- Li2PdF4 [P21/c]: r2SCAN+rVV10 electron band mass 2.32 m₀
- HgK₂Cl₂F₂ [I4/mmm, no. 139]: DFT-r2SCAN electron band mass 0.62 m₀
- LiAsTeO₆ [P312, no. 149]: r2SCAN+rVV10 electron band mass 0.48 m₀
- thorium titanium oxide (ThTi₂O₆) [C2/m, no. 12]: r2SCAN+rVV10 electron band mass 2.21 m₀
- BeInF5 [C2/c]: r2SCAN+rVV10 electron band mass 0.70 m₀
- cadmium zinc chloride (Cd₂ZnCl₆) [P-31m, no. 162]: r2SCAN+D4 electron band mass 0.27 m₀